DFT results

[rev-vdW-DF2] SiO2(101) (α-cristobalite, 4.9 single silanols/nm²), band of the Si-O stretch of OH bonded to Si (mixed with the motion of the slab's own bonds; bend of OH bonded to Si; the higher in wavenumber of 2 such; one mode per cell) at the reacting site before the step B-O-H* + Hf(NMe2)4 → B-O-Hf(NMe2)3* + HNMe2 (earlier: BCl3 binds at O-H and loses Cl as HCl, then H2O replaces the grafted group's Cl with OH, releasing HCl (twice)), 1.6 nm² cell (remark: such values missed their lab check in r2SCAN+rVV10): ω_harm = 985 cm⁻¹